DFT results

Crystal & Case & Method & Remark & Result \\
\hline
gaseous GeMe2(dmp) & name: (3-dimethylaminopropyl)dimethylgermanium & ωB97M-V//ωB97X-D3(BJ) & not checked against measurements & electron affinity (adiabatic) 1.27 eV \\
gaseous GeCl2(CO) & name: carbonyldichlorogermanium & ωB97M-V//ωB97X-D3(BJ) & not checked against measurements & adiabatic electron affinity (optimised anion fragmented but still loosely held together) 1.41 eV; E(neutral) − E(anion) at the optimised anion geometry (weakly bound fragments) 1.70 eV \\